Calculated properties

* Ta-site B in amorphous Ta<sub>40</sub>W<sub>35</sub>Si<sub>25</sub>, mean across local environments, one per site: PBEsol on r2SCAN geometries (remark: not checked against measurements; a learned potential made the glass; some hops differ from the host atom's; only 1 site gave a value; sites were chosen for an easy hop of the host's atom) E<sub>b</sub>(solute–V_Ta), neighbouring pair, positive for attraction -0.18 eV, vacancy-assisted diffusion activation energy measured from the Ta self-diffusion value (difference of migration barriers, less the binding to the vacancy) -0.44 eV
* Ta-site Cu in amorphous Ta<sub>50</sub>N<sub>32</sub>O<sub>18</sub>, mean across local environments, one per site: r2SCAN (remark: not checked against measurements; a learned potential made the glass; only 2 sites gave a value; sites were chosen for an easy hop of the host's atom) E<sub>b</sub>(solute–V_Ta), neighbouring pair, positive for attraction -0.06 eV